Computed values

NiAg (space group Cmmm) by r2SCAN+rVV10 -> magnetic moment 0.22 μB/atom
Al5GaN6 (space group No. 157) by r²SCAN -> lowest optical-branch frequency at the BZ center (negative for an imaginary mode) 212.8 cm-1, mean electronic dielectric constant ε_∞ 4.382, polarization-averaged long-wavelength refractive index 2.093, birefringence Δn (n_e − n_o) 0.043
MnTe (manganese telluride) (space group No. 63), biaxially strained by +4.5% in the (001) plane by PBEsol -> magnetic moment 0.00 μB/atom
ordered Ba0.5Sr0.5TiO3 (space group No. 8) by WC (remark: doubtful: it includes the strain energy of another functional's geometry) -> E_f -3.23 eV per atom
GeCrTe3, atomically thin sheet, biaxial in-plane strain ε = +4% by r²SCAN -> largest single-site spin moment (m_max) 3.093 Bohr magnetons
AgBiO2 (space group No. 12), [001] axis strained uniaxially by -1.2% by PBEsol -> theoretical min. direct gap 1.822 eV
ScYN2 (space group No. 10) by HSE06 -> theoretical energy gap 0.92 eV
K3MoBr6 (space group No. 225), cell parameters taken from K3MoCl6 by SCAN -> magnetic moment 0.30 μB/atom
SrRu2HfO6 (space group Fm-3m) by PBEsol -> DOS within ~0.2 eV of E_F 0.730 states/eV per atom, spin polarization near the Fermi level -49.52 %, largest single-site spin moment (m_max) 0.533 Bohr magnetons
In2SeS (space group Pmn21), -0.8% biaxial strain in the (001) plane by HSE06@PBE -> theoretical energy gap 1.77 eV
In2AlAs3 (space group No. 9), biaxially strained by -1% in the (010) plane by PET-OMAD-S (machine-learned potential) -> energy relative to the unstrained structure 1.762 meV per atom, direction-averaged in-plane stress σ_ip (positive for tension) -1.090 GPa
ordered Hf0.5Zr0.5N (space group No. 99) by PET-MAD-S 1.6 (machine-learned potential) -> VRH shear modulus G 133.4 GPa, Hill Young's modulus E_H 332.4 GPa, elastic stiffness constant C11 385.1 GPa, elastic stiffness constant C12 191.0 GPa, elastic stiffness constant C13 80.71 GPa, elastic stiffness constant C33 484.3 GPa
ZrSn3S8 (space group No. 166) by PBE -> hole effective mass (harmonic mean over directions) 0.885 m_e
ordered Sr0.5Ba0.5PbS3 (space group No. 121), under an applied pressure of 2 GPa by r²SCAN (remark: doubtful) -> DOS within ~0.2 eV of E_F 0.064 states/eV per atom
ordered Cd0.75Zn0.25Se (space group No. 4), under uniaxial strain of +1.5% in the [001] direction, other dimensions fixed by r²SCAN -> theoretical energy gap 1.19 eV
Zn5HgS3Te3 (space group No. 156) by r²SCAN -> volume 25.1 Å^3/atom
Ti3V2CN4 (space group No. 166), [11-20] axis strained uniaxially by +2.4% by r²SCAN -> DOS within ~0.2 eV of E_F 0.482 states/eV per atom
ordered In0.5Al0.5N (space group No. 122) by PW91 (remark: doubtful: it includes the strain energy of another functional's geometry) -> total-energy difference E − E_P-6m2 -364.7 meV per atom
zincblende Si0.5Ge0.5, biaxially strained by +0.75% in the (001) plane by GW (G₀W₀@PBE) -> theoretical min. direct gap 1.970 eV
ScCu2GaO4 (space group No. 164) by PBEsol (remark: doubtful) -> hole effective mass (harmonic mean over directions) 1.255 m_e
CuGaS2 (copper gallium sulfide) (space group No. 40) by SevenNet-0+D3(BJ) (machine-learned potential) -> transverse acoustic velocity v_T in polycrystalline form 2.253 km/s, θ_D from elastic constants 285.9 K [measured: CuGaS2 (I-42d): Debye temperature = 356 K (limit T to 0 K)]
K5NaSe3 (space group No. 189) by PBE -> electron effective mass 0.26 m_e
SnTe2 (tin ditelluride), atomically thin sheet by rev-vdW-DF2 -> lowest optical-branch frequency at the BZ center (negative for an imaginary mode) 66.30 cm-1
ordered Cs0.5Rb0.5F (space group No. 166) by PET-MAD-S 1.6 (machine-learned potential) -> K_0 27 GPa